Computed values

reduced-density amorphous InGaZnO4 (ρ = 5.24 g cm⁻³), O atom (neighbours Ga at 1.89 Å (which has 4 O), In at 2.12 Å (3 O), In at 2.15 Å (5 O); 3.39 Å from the defect) at an O vacancy (charge 0; the missing O was bonded to 2 In and 2 Zn; nearest metals In at 1.5 Å, Zn at 2.3 Å, In at 2.3 Å, Zn at 3.3 Å and Ga at 3.4 Å)
functional: r2SCAN with half a core hole
remark: such values missed their lab check; a learned potential made the glass
O K-edge NEXAFS onset shift referenced to the same atom without the defect: -0.86 eV
O K-edge NEXAFS centroid shift referenced to the same atom without the defect: -0.39 eV

amorphous InGaO_x (In/Ga = 3/1), O atom (neighbours Ga at 1.86 Å (which has 4 O), In at 2.13 Å (5 O), In at 2.21 Å (5 O); 2.43 Å from the defect) at an O vacancy (charge +2; the missing O was bonded to 3 In and 1 Ga; nearest metals In at 2.2 Å, Ga at 2.3 Å, In at 2.3 Å, In at 2.8 Å and Ga at 3.1 Å)
functional: r2SCAN with a full core hole
remark: such values missed their lab check; a learned potential made the glass
O K-edge NEXAFS onset shift referenced to the same atom without the defect: 0.13 eV
O K-edge NEXAFS centroid shift referenced to the same atom without the defect: -0.02 eV